Simulation summary

Q: What does an independent-particle absorption spectrum (r2SCAN, shifted to G0W0's gap) give for Ge1 Si3 (I-42d, tetragonal)?
A: The calculated blueshift of the optical absorption onset from the electronic band gap is 1.50 eV, the birefringence value (Δn) at λ = 589 nm is 0.004 and the refractive index at 589 nm is 3.78.

Q: What does an independent-particle absorption spectrum (r2SCAN, shifted to HSE06's gap) give for bismuth tantalum oxide (BiTa7O19) (P-6c2, hexagonal)?
A: The calculated blueshift of the optical absorption onset from the electronic band gap is 0.08 eV, the birefringence value (Δn) at λ = 589 nm is 0.058 and the refractive index at 589 nm is 2.30.

Task: estimate the an independent-particle absorption spectrum (r2SCAN+rVV10, shifted to HSE06's gap) result for Be1 P4 Si2 Zn1 (I-4, tetragonal).
Answer: calculated blueshift of the optical absorption onset from the electronic band gap 0.99 eV, birefringence value (Δn) at λ = 589 nm 0.030 and refractive index at 589 nm 3.23

Q: What does r2SCAN+U give for barium iron oxide (BaFe2O4) (Cmc21, orthorhombic)?
A: The calculated blueshift of the optical absorption onset from the electronic band gap is 0.02 eV, the birefringence value (Δn) at λ = 589 nm is 0.018 and the refractive index at 589 nm is 2.16.

Q: What does an independent-particle absorption spectrum (r2SCAN, shifted to HSE06's gap) give for Ge1 Mg2 O4 (R-3, rhombohedral)?
A: The calculated blueshift of the optical absorption onset from the electronic band gap is 0.28 eV, the birefringence value (Δn) at λ = 589 nm is 0.014 and the refractive index at 589 nm is 1.62.
In the lab, Ge1 Mg2 O4 (spinel, Fd-3m) shows a refractive index of 1.768 (at 589 nm).

Task: estimate the DFT (r2SCAN) result for cadmium zinc telluride (CdZn2Te3) (Cc, monoclinic) (gap: own, wavelength: 589, thickness: 500).
Answer: calculated blueshift of the optical absorption onset from the electronic band gap 0.04 eV, calculated E_P at the smallest direct gap 13.98 eV, refractive index at 589 nm 3.11 and birefringence value (Δn) at λ = 589 nm 0.013

Q: What does DFT (r2SCAN) give for lanthanum iron selenide (La2Fe2Se5) (Cmc21, orthorhombic) (gap: own, wavelength: 589, thickness: 500)?
A: The calculated blueshift of the optical absorption onset from the electronic band gap is 0.00 eV, the refractive index at 589 nm is 3.17 and the birefringence value (Δn) at λ = 589 nm is 0.439.

Task: estimate the r2SCAN+U result for K3V3O8 (P-3m1) (gap: own, wavelength: 589, thickness: 500).
Answer: calculated blueshift of the optical absorption onset from the electronic band gap 0.76 eV, calculated E_P at the smallest direct gap 0.00 eV, refractive index at 589 nm 2.42 and birefringence value (Δn) at λ = 589 nm 0.205